pre-reaction complex for the gas-phase abstraction reaction RhH(CO)4 + NH2 → Rh(CO)4 + NH3, doublet | PW6B95-D3(BJ)//ωB97X-D3(BJ) (remark: not checked against measurements) | ΔH(298 K) relative to separated reactants: -7.4 kJ/mol
product-side complex on the gas-phase ligand-exchange pathway from TiF4 + GeH4 to TiHF3 + GeH3F, singlet | PW6B95-D3(BJ)//ωB97X-D3(BJ) (remark: not checked against measurements) | ΔH(298 K) relative to separated reactants: 101.1 kJ/mol
product-side complex on the gas-phase ligand-exchange pathway from TiHI3 + AlH3 to TiH2I2 + AlH2I, singlet | r²SCAN-D4//ωB97X-D3(BJ) (remark: not checked against measurements) | ΔH(298 K) relative to separated reactants: -123.0 kJ/mol
the reactant complex of the gas-phase ligand exchange RhCl3 + SiH(CH3)3 → RhHCl2 + SiCl(CH3)3, singlet | PBE0-D3(BJ)//ωB97X-D3(BJ) (remark: not checked against measurements; a ground state's spin is unsure) | ΔH(298 K) relative to separated reactants: -141.0 kJ/mol
reaction intermediate of MoH(O)2Cl + BH3 → MoH2(O)2 + BH2Cl (ligand exchange, gas phase), singlet, with both the old and the new bonds | ωB97M-V//ωB97X-D3(BJ) (remark: not checked against measurements) | ΔH(298 K) relative to separated reactants: -70.6 kJ/mol
reactant complex for gas-phase oxidative addition of Cl2 to RhCl(CO)2 to give RhCl3(CO)2, singlet | PBE0-D3(BJ)//ωB97X-D3(BJ) (remark: not checked against measurements) | ΔH(298 K) relative to separated reactants: -65.3 kJ/mol
the product complex of the gas-phase ligand exchange Ti(N(CH3)2)2Cl2 + AlCl3 → Ti(N(CH3)2)Cl3 + Al(N(CH3)2)Cl2, singlet | PBE0-D3(BJ)//ωB97X-D3(BJ) (remark: not checked against measurements) | ΔH(298 K) relative to separated reactants: -152.3 kJ/mol
reactant complex of the gas-phase protolysis Cu(dmap)2 + HN(CH3)2 → Cu(N(CH3)2)(dmap) + Hdmap, doublet; Hdmap: 1-dimethylamino-2-propanol, dmap: 1-dimethylamino-2-propoxide | PBE0-D3(BJ)//ωB97X-D3(BJ) (remark: not checked against measurements) | ΔH(298 K) relative to separated reactants: -30.7 kJ/mol
product complex of the gas-phase ligand exchange Ti(N(CH3)2)2Cl2 + Si2H6 → TiH(N(CH3)2)Cl2 + CH3N(CH3)SiH2SiH3, singlet | PW6B95-D3(BJ)//ωB97X-D3(BJ) (remark: not checked against measurements) | ΔH(298 K) relative to separated reactants: 21.2 kJ/mol
reactant-side complex (gas-phase protolysis, HfCl2F2 + HF → HfClF3 + HCl), singlet | PBE0-D3(BJ)//ωB97X-D3(BJ) (remark: not checked against measurements) | ΔH(298 K) relative to separated reactants: -31.1 kJ/mol
reactant complex of the gas-phase oxidative addition Rh(C2H4)Cp + PH3 → RhH(C2H4)(PH2)Cp, singlet | PW6B95-D3(BJ)//ωB97X-D3(BJ) (remark: not checked against measurements) | ΔH(298 K) relative to separated reactants: -158.3 kJ/mol
product-side complex on the gas-phase ligand-exchange pathway from Ti(CH3)2I2 + Al(CH3)3 to Ti(CH3)3I + Al(CH3)2I, singlet | PW6B95-D3(BJ)//ωB97X-D3(BJ) (remark: not checked against measurements) | ΔH(298 K) relative to separated reactants: -47.5 kJ/mol
the reactant complex of the gas-phase insertion ReCl5 + SiF2 → Re(SiClF2)Cl4, triplet | ωB97M-V//ωB97X-D3(BJ) (remark: not checked against measurements; strong spin-orbit coupling is left out) | ΔH(298 K) relative to separated reactants: -18.9 kJ/mol
reactant complex for gas-phase oxidative addition of PH3 to Ru(CO)4 to give RuH(PH2)(CO)4, singlet | PW6B95-D3(BJ)//ωB97X-D3(BJ) (remark: not checked against measurements) | ΔH(298 K) relative to separated reactants: -112.7 kJ/mol
the reactant complex of the gas-phase protolysis BBr3 + CH3SH → BBr2SCH3 + HBr, singlet | PW6B95-D3(BJ)//ωB97X-D3(BJ) (remark: not checked against measurements) | ΔH(298 K) relative to separated reactants: -45.8 kJ/mol
reactant complex of the gas-phase addition Mo((CH3)3CN)2(N(CH3)2)2 + BH3 → MoH(BH2NC(CH3)3)((CH3)3CN)(N(CH3)2)2, singlet | PW6B95-D3(BJ)//ωB97X-D3(BJ) (remark: not checked against measurements) | ΔH(298 K) relative to separated reactants: -168.6 kJ/mol